Simulation summary

Within r²SCAN+rVV10//rev-vdW-DF2, the reaction AlCpCl* → AlCl* + (Cp)* on Al-terminated NiAl(100) (remark: the same calculation in rev-vdW-DF2 missed its lab check; an adsorbate's ring lies on the surface, and has nearly left its metal) is found to have a reaction barrier measured from the adsorbed reactant of 1.26 eV.
CH2C(CH)NH2* → CH2C(CH)NH* + H* on Al/Cu-terminated θ-CuAl2(101) was studied in optB88-vdW//rev-vdW-DF2 (remark: the same calculation in rev-vdW-DF2 missed its lab check; the surface itself rearranges), where its reaction barrier measured from the adsorbed reactant equals 1.33 eV.
Within RPBE//rev-vdW-DF2, H transfer from adsorbed CH3CH(CH3)OH to the surface, leaving adsorbed CH3CH(CH3)O, on Ru(0001) already bearing 1.9 MeCp ligands per square nanometer (periodic surface cell of 1.59 square nanometres) (remark: the reactant is unbound in this method, so this means little) is found to have a reaction barrier measured from the adsorbed reactant of 0.73 eV.
Within rev-vdW-DF2, the reaction Rh(CH3C(O)CHC(CH2)O)* → Rh* + CH3C(O)CHC(CH2)O* on Rh(100) (remark: this method missed its lab check; the barrier may be too low, as DFT didn't follow the whole path; an earlier saddle may be higher) is found to have a reaction barrier measured from the adsorbed reactant of 0.99 eV.
Within optB88-vdW//rev-vdW-DF2, the elementary step SiH2SiH2SiH2* + * → SiH2SiH2* + SiH2* on Si-terminated Mo5Si3(110) (remark: the same calculation in rev-vdW-DF2 missed its lab check; the saddle has no imaginary mode on a rigid slab) is found to have a reaction barrier measured from the adsorbed reactant of 1.05 eV.
Within RPBE//rev-vdW-DF2, the splitting of surface-bound SiH3N(CH3)2 into surface-bound SiH2N(CH3)2 and H on the Ni/Si-terminated (111) face of NiSi already carrying 2.6 PF3 adsorbates per square nanometer (periodic surface cell of 1.16 square nanometres) (remark: the layer rearranges into a higher form than its reference, and a lower one may exist; an adsorbed state may be short-lived; the saddle has no imaginary mode on a rigid slab; the reactant is unbound in this method, so this means little) is found to have a reaction barrier measured from the adsorbed reactant of 0.60 eV.
Within optB88-vdW//rev-vdW-DF2, SiClCH3* dissociation to SiCH3* and Cl* on C54-phase TiSi2(131) with mixed Si/Ti termination (indexed with a < b < c) (remark: the same calculation in rev-vdW-DF2 missed its lab check) is found to have a reaction barrier measured from the adsorbed reactant of 0.03 eV.
Within rev-vdW-DF2, fluorine transfer from adsorbed Al(N(CH3)2)F to the Al/Ru-terminated RuAl(110) surface leaving adsorbed Al(N(CH3)2) (remark: this method missed its lab check; the top lies below the separated reactants or products) is found to have a reaction barrier measured from the adsorbed reactant of 0.94 eV.
Within rev-vdW-DF2, SiH2I2* → SiHI2* + H* on Si-terminated CoSi2(111) with 3.4 EtCp nm⁻² preadsorbed (periodic surface cell of 1.49 square nanometres) (remark: this method missed its lab check on clean surfaces' barriers; the layer has a lower arrangement that the search missed; the barrier may be too low, as DFT didn't follow the whole path) is found to have a reaction barrier measured from the adsorbed reactant of 1.70 eV and an ETS − E(gas-phase reactant) of 1.21 eV.
the reaction O2* → 2 O* on Ir(111) precovered with 1.2 (Cp) per nm² (1.61 nm² cell) was studied in r²SCAN+rVV10//rev-vdW-DF2 (remark: the same calculation in rev-vdW-DF2 missed its lab check on clean surfaces' barriers), where its reaction barrier measured from the adsorbed reactant equals 0.21 eV and its Ea of the reverse step, with the products adsorbed apart as the reference equals 2.68 eV.
Within RPBE//rev-vdW-DF2, the reaction Ti(HN(CH3)2)(N(CH3)2)2CpN* → Ti(N(CH3)2)2CpN* + HN(CH3)2* on N/Ti-terminated TiN(100) (remark: only an estimate, as no saddle converged) is found to have a reaction barrier measured from the adsorbed reactant of 0.19 eV.
Within optB88-vdW//rev-vdW-DF2, the reaction Hf(N(CH3)2)2Cp(NH)* → Hf(N(CH3)2)2(Cp)* + NH* on Hf/N-terminated HfN(100) (remark: the same calculation in rev-vdW-DF2 missed its lab check; the barrier may be far too high, as the path may not begin at the reactant's lowest pose; only an estimate, as no saddle converged) is found to have a reaction barrier measured from the adsorbed reactant of 1.76 eV.